When a free pair of neutral silver and tantalum atoms (lowest electronic state found, interaction energy divided by the bare nuclear Coulomb repulsion) is calculated with scalar-relativistic r2SCAN (remark: not checked against measurements; lacks spin-orbit coupling, which matters here), the screening function (1.1 Å apart) is 0.00337, the screening function (1.2 Å apart) is 0.00232, the screening function (1.3 Å apart) is 0.00160, the screening function (1.4 Å apart) is 0.00109, the screening function (1.5 Å apart) is 0.000744 and the screening function (1.6 Å apart) is 0.000499. We ran detailed balance with unit sticking on optB88-vdW//rev-vdW-DF2 on the MoOBr₄ adsorbate on the mixed molybdenum/nitrogen termination of beta-Mo₂N(001) (remark: the same calculation in rev-vdW-DF2 missed its lab check on binding energies) and found that its log10 of the desorption rate constant in s⁻¹ (200 °C) is -49.9, its log10 of the desorption rate constant in s⁻¹ (300 °C) is -38.1 and its log10 of the desorption rate constant in s⁻¹ (400 °C) is -29.8. We ran scalar-relativistic PBE0 on an isolated pair of neutral Be and Pd atoms (lowest electronic state found, relative to the separate atoms) (remark: not checked against measurements) and found that its interaction energy (0.4 Å apart) is 741.3 eV, its interaction energy (0.45 Å apart) is 533.9 eV, its interaction energy (0.5 Å apart) is 394.6 eV, its interaction energy (0.6 Å apart) is 228.5 eV, its interaction energy (0.7 Å apart) is 137.0 eV and its interaction energy (0.8 Å apart) is 82.55 eV. When a free pair of neutral sodium and antimony atoms (most stable electronic state found within the spin-unrestricted approach) is calculated with scalar-relativistic r2SCAN, the net number of unpaired spins (1.1 Å apart) is 0.00, the net number of unpaired spins (1.2 Å apart) is 0.00, the net number of unpaired spins (1.3 Å apart) is 0.00, the net number of unpaired spins (1.4 Å apart) is 0.00, the net number of unpaired spins (1.5 Å apart) is 0.00 and the net number of unpaired spins (1.6 Å apart) is 2. When an O atom (bonded to 2 Ga and 1 Zn at 1.82 to 1.94 Å) in In-Ga-Zn oxide (amorphous, 2:2:1 metal atomic ratio) (quenched, defect-free, sample ID 7) is calculated with LAK on r2SCAN geometries (remark: such values missed their lab check; a learned potential made the glass; the sign means little, as η is near 1), the quadrupole coupling C_Q of ¹⁷O is 3.56 MHz. When a Si atom (bonded to 4 O at 1.62 to 1.64 Å; 5.5 Å into the amorphous SiO2 from the interface) in a stack of model structure 2 for Si₃N₄ capped with SiO₂ is calculated with HSE06 (remark: one small model of the interface), the intrinsic-atomic-orbital (IAO) charge of Si (ground state) is 1.85 e. We ran r2SCAN on the Mg–vacancy complex (Mg_Al–v_O) in corundum (aluminium oxide) (charge +1, atom: Al with 5 O at 1.78 to 1.94 Å, 2.2 Å from the defect) and found that its Bader charge of Al (ground state) is 2.47 e and its change in the Bader charge of Al (from the perfect crystal) is -0.04 e. When an F atom (bonded to C; one of 3 alike) of intact adsorbed CF3COOH on uncovered (111) face of rhodium (coverage = 1.01/nm2) is calculated with PBEsol ΔSCF on r2SCAN+rVV10 geometries (remark: its lab check passed, but had no case like this), the core-level F 1s binding energy (from the Fermi level, calibrated to one measured line) is 686.93 eV. We ran detailed balance with unit sticking on RPBE//rev-vdW-DF2 on the HBr adsorbate on an ε-TaN(101̄1) slab with N termination (remark: the same calculation in rev-vdW-DF2 missed its lab check on binding energies) and found that its log10 of the desorption rate constant in s⁻¹ (200 °C) is 11.9, its log10 of the desorption rate constant in s⁻¹ (300 °C) is 12.4 and its log10 of the desorption rate constant in s⁻¹ (400 °C) is 12.7. We ran r2SCAN on Bi on Hf's site in monoclinic HfO2 (P21/c) (net spin 0 μB at charge +1 and 1 μB at charge 0) (remark: one charge is never the lowest (negative U); such energies were too low in their lab check) and found that its vertical emission energy if radiative (electron capture at charge +1) is 2.19 eV and its vertical photoionization energy (electron release from charge 0) is 4.11 eV. We ran r2SCAN on the Σ31 (7-32)[11-2] symmetric tilt grain boundary in rock-salt TiN (remark: not checked against measurements) and found that its work of separation to the crystal's plain, relaxed faces is 2.63 J/m² and its work of cleaving the perfect crystal on the boundary's planes is 5.31 J/m². When an inhibitor layer of 1-hexyne (bound by BuCCH + H* → C6H11*) on amorphous SiO2 with 4.1 OH per nm² (1.45 nm² cell) is calculated with optB88-vdW//r2SCAN+rVV10 (remark: r2SCAN+rVV10 missed its lab check on layers' densities and losses; one patch of a glass that a learned potential made; the slab has a lower form; this layer may not form), the reaction energy per added molecule (from 0 to 0.7 per nm²) is -2.04 eV, the reaction energy per added molecule (from 0.7 to 1.4 per nm²) is -1.58 eV, the reaction energy per added molecule (from 1.4 to 2.1 per nm²) is -1.93 eV, the reaction energy per added molecule (from 2.1 to 2.8 per nm²) is -1.76 eV, the reaction energy per added molecule (from 2.8 to 3.4 per nm²) is -1.66 eV and the reaction energy per added molecule (from 3.4 to 4.1 per nm²) is -1.19 eV. When an O atom (bonded to 3 In and 1 Zn; 2.59 Å from the defect) at an O vacancy holding one H (charge +1; as H on metal; the missing O was bonded to 3 In; nearest metals In at 2.0 Å, In at 2.3 Å, In at 2.5 Å, Zn at 3.6 Å and In at 3.7 Å) in In-Ga-Zn oxide (amorphous, 3:1:2 metal atomic ratio) is calculated with r2SCAN (remark: not checked against measurements; a learned potential made the glass; without the cell's charged background, about 0.2 eV higher per unit of positive charge; with the core hole its sign may differ), the initial-state O 1s binding-energy shift (relative to its element's mean in the defect-free film) is 0.10 eV and the initial-state O 1s binding-energy shift (relative to the same atom without the defect) is 0.33 eV. When TiO₂ (rutile) ((001) film at +0.5% biaxial strain, space group I212121, the ideal rutile cell's axes a ≤ b, single domain at 0 K and fixed strain) is calculated with r2SCAN+rVV10 with its own Born charges and ε∞ (remark: this method missed its lab check; its symmetry isn't settled; undoped rutile TiO2 comes out much too soft), the static permittivity along a is 285, the static permittivity along b is 285 and the static permittivity along c is 470. When the gas-phase reaction SiH3OH → SiH2O + H2 is calculated with transition-state theory on ωB97M-V//PBE0-D3(BJ) with Lindemann falloff (remark: this method missed its lab check on main-group rates), the log10 of the rate constant in s⁻¹ (300 °C, in 100 Pa of N2) is -12.3. When gaseous CF3 (name: trifluoromethyl radical) is calculated with r2SCAN-D4//ωB97X-D3(BJ) (remark: this method's mean absolute error is over its lab check's limit), the adiabatic electron affinity is 1.51 eV.